DFT results

RPBE gives substitutional Au in hcp Co (#194) (remark: this method missed its lab check) an Ω_rel of 7.8 Å³, a dE_f/dε for biaxial strain in the (001) plane, tension positive of -145 meV/% and a slope of defect formation energy vs. axial tensile strain, uniaxial stress in the [100] direction of -41 meV/%. LAK on r2SCAN geometries predicts that an O atom (bonded to 2 Ga and 1 Zn; to 3 Ga and 1 Zn without the defect; 1.68 Å from the defect) at an O vacancy holding two H (charge +2; as one H on metal and a hydroxyl; the missing O was bonded to 2 In, 1 Ga and 1 Zn; nearest metals Zn at 2.0 Å, Ga at 2.1 Å, In at 2.5 Å, In at 2.9 Å and Ga at 3.2 Å) in amorphous In-Ga-Zn oxide (In:Ga:Zn = 1:2:1) (remark: such values missed their lab check; a learned potential made the glass) has a ¹⁷O C_Q of 5.49 MHz. transition-state theory on RPBE//r2SCAN+rVV10 gives the reaction SiH4(g) → SiH3* + H* (dissociative adsorption; SiH3 goes to the Al atom and H to the N atom) at two top atoms that surface each other across a trough (bare Al and bare N) on clean AlN (101̄0) facet (lateral cell area of 1.23 nm²) (remark: r2SCAN+rVV10 missed its lab check on barriers) a base-10 logarithm of the per-site rate (s⁻¹, per free site) of barrier crossing from the gas at 1 Torr and 1100 °C of 1.5, a base-10 logarithm of the per-site rate (s⁻¹, per free site) of barrier crossing from the gas at 1 Torr and 1350 °C of 1.9 and a base-10 logarithm of the per-site rate (s⁻¹, per free site) of barrier crossing from the gas at 1 Torr and 1600 °C of 2.2. r2SCAN + transition-state theory gives H_i in a-In-Ga-O (In:Ga = 1:2) (180-atom model no. 6) (remark: a learned potential made the glass; the activation energy is too high, to judge by measurements) a defect diffusivity at 100 °C in charge state +1, as log10(D in cm²/s) of -17.1, a defect diffusivity at 200 °C in charge state +1, as log10(D in cm²/s) of -13.9, a defect diffusivity at 300 °C in charge state +1, as log10(D in cm²/s) of -11.9 and a defect diffusivity at 400 °C in charge state +1, as log10(D in cm²/s) of -10.4. GGA-PBEsol gives Gd,Ta-codoped polar orthorhombic Hf₀.₅Zr₀.₅O₂ (Pca2₁) with 12.5% Gd and 12.5% Ta on the cation sites (relaxed lattice parameters and positions (zero stress), one Hf₁₂Zr₁₂Gd₄Ta₄O₆₄ SQS, no configurational averaging) (remark: not checked against measurements) a Hill bulk modulus, B_H of 197 GPa and a Hill shear modulus, G_H of 99 GPa. r2SCAN on HSE06 geometries gives Fe at an interstitial site in alpha-quartz SiO₂ (charge +2, spin 2, about C1 symmetry, nucleus: O with 2 Si at 1.64 to 1.68 Å and 1 Fe at 2.31 Å, 2.31 Å from the atom with the most spin) (remark: in a test radical the isotropic part was over 25% off the all-electron value) a ¹⁷O isotropic hyperfine coupling constant of -9.78 MHz and an electron–nuclear dipolar coupling constant T for ¹⁷O (A∥ = A_iso + 2T) of -1.81 MHz. r2SCAN+rVV10 predicts that the reaction [C5H5N]* + MoO2Cl2 → [C5H5N]·MoO2Cl2 at a full inhibitor layer of pyridine (bound by pyridine → pyridine*; 0.9 per nm²) on amorphous Al₂O₃ with 7.2 OH/nm² (slab cell with a surface area of 1.11 nm²) (remark: not checked against measurements; one patch of a glass that a learned potential made; the slab has a lower form) has an E_TS − E(separated reactants) of -0.07 eV, a ΔE‡ (from the adsorbed state) of 1.70 eV, a ΔE_rxn (separated reactants → adsorbed products) of -0.55 eV and a reaction energy including product desorption, relative to the separated reactants of 0.57 eV. transition-state theory with Eckart tunneling on ωB97M-V//ωB97X-D3(BJ) gives the gas-phase ligand exchange Rh(CH2CHCHCH2)Cp + AlH3 → RhH(CH2CHCHCH2) + AlH2Cp (remark: not checked against measurements; in ωB97M-V at 300 °C it's limited by the products' separation, so only an upper bound; one step's saddle wasn't found in DFT) a log10 of the ratio of reaction rate to collision rate at 100 °C in the high-pressure limit of -18.6, a log10 of the ratio of reaction rate to collision rate at 200 °C in the high-pressure limit of -14.1, a log10 of the ratio of reaction rate to collision rate at 300 °C in the high-pressure limit of -11.2 and a log10 of the ratio of reaction rate to collision rate at 400 °C in the high-pressure limit of -9.2. one-shot HSE06 on r2SCAN+rVV10 orbitals and geometries gives a free-standing (110)-cut slab of CaF₂-type CeO₂ (Fm-3m) containing 8 cation planes (with 6 adsorbed H₂O per face in a 42 Å² surface unit cell) (remark: not checked against measurements; some molecules are loosely bound and turn easily; sensitive to the arrangement of H; the k-mesh can miss a band edge) an average ionization potential of the two surfaces of 7.64 eV. r2SCAN+rVV10 gives the reaction N-H* + Hf(MeCp)2Me(OMe) → N-Hf(MeCp)2(OMe)* + CH4 (first ligand exchange) on β-Si₃N₄(0001) with mixed NH₂ (6.0 per nm²) and NH (6.0 per nm²) termination (lateral cell area of 1.50 nm²) (remark: not checked against measurements) a reactant adsorption energy (negative if bound) of -0.77 eV, an E_rxn (separated products vs. separated reactants) of -1.18 eV, a ΔE_rxn from the separated reactants to the separated products, at the most favourable site found of -1.37 eV, a reaction energy to the adsorbed product state, referenced to the separated reactants, before desorption of -1.34 eV and a desorption energy of the gas-phase product of 0.17 eV. rev-vdW-DF2 predicts that the reaction IrH(PF3)* → IrH* + PF3* on Ir(111) (remark: this method missed its lab check; an earlier saddle may be higher) has a reaction barrier measured from the adsorbed reactant of 0.71 eV. r2SCAN + harmonic transition-state theory gives oxygen vacancy near the a-Al₂O₃/a-InGaZnO₄ interface (0.4 Å into the amorphous Al2O3 from interface 2, total charge +1, reaction: H in the O vacancy → the vacancy + H on a nearby anion) (remark: one path at one site in one model; only H's modes are counted; no tunnelling; not checked against measurements) a factor by which the forward reaction is faster with hydrogen than with deuterium at 125 °C of 2.1 and a factor by which the forward reaction is faster with hydrogen than with deuterium at 400 °C of 1.7.